Calculated properties

r2SCAN predicts that Cr2CoH5 (space group I4mm, no. 107) has a degree of spin polarisation of a current flowing in the best direction of 0.0 %, a largest altermagnetic splitting between spin-up and spin-down bands of 0.00 eV, an avg. altermagnetic splitting ΔE_avg of 0.000 eV and an altermagnetic (AM) stabilisation energy ΔE = min(E_non-AM) − min(EAM) of -61.9 meV per magnetic atom. r2SCAN gives Li2YBS4 (space group I-42m, no. 121) a V/N of 16.8 A^3/atom.